With AM05, we obtain for orthorhombic NbTaW$_{2}$Si$_{2}$ [Fmm2] an electronic density of states near the Fermi level (within about 0.2 eV) of 0.751 states/eV per atom.

Calculations on cubic MgYCuZn [F$\bar{4}$3m] with DFT (PBEsol) yield an electronic density of states near the Fermi level (within about 0.2 eV) of 0.534 states/eV per atom, a mean magnitude of the group velocity on the Fermi surface of 5.220 10⁵ m/s, a Hill shear modulus of 35.17 GPa, an aggregate Young's modulus Y (VRH) of 90.82 GPa, an elastic stiffness constant C$_{11}$ of 107.0 GPa and an elastic stiffness constant C$_{12}$ of 55.20 GPa.